Computed values

CH3NC(CH3)NCH2 adsorbed on Ir(111) by optB88-vdW//rev-vdW-DF2 (remark: the same calculation in rev-vdW-DF2 missed its lab check on binding energies) → harmonic free energy of adsorption at 10 Pa (200 °C) -1.68 eV, harmonic free energy of adsorption at 10 Pa (300 °C) -1.37 eV, harmonic free energy of adsorption at 10 Pa (400 °C) -1.06 eV
SiH$_{2}$Br$_{2}$/HfSi(210) adsorption system (Si-terminated surface, crystal axes chosen so that b < c < a) by rev-vdW-DF2 (remark: this method missed its lab check on binding energies; some starts fell apart, so it may be short-lived) → harmonic free energy of adsorption at 10 Pa (200 °C) -0.76 eV, harmonic free energy of adsorption at 10 Pa (300 °C) -0.50 eV, harmonic free energy of adsorption at 10 Pa (400 °C) -0.25 eV
surface-bound SiBr$_{4}$ on silicon-terminated C54-TiSi$_{2}$(111) by r2SCAN+rVV10//rev-vdW-DF2 (remark: the same calculation in rev-vdW-DF2 missed its lab check on binding energies) → harmonic free energy of adsorption at 10 Pa (200 °C) 0.79 eV, harmonic free energy of adsorption at 10 Pa (300 °C) 1.04 eV, harmonic free energy of adsorption at 10 Pa (400 °C) 1.29 eV
Al(CH$_{3}$CH(CH$_{2}$)CH$_{3}$)2Cl(ads) on aluminum/cobalt-terminated CoAl(110) by rev-vdW-DF2 (remark: this method missed its lab check on binding energies; some starts fell apart, so it may be short-lived) → harmonic free energy of adsorption at 10 Pa (200 °C) -0.67 eV, harmonic free energy of adsorption at 10 Pa (300 °C) -0.38 eV, harmonic free energy of adsorption at 10 Pa (400 °C) -0.08 eV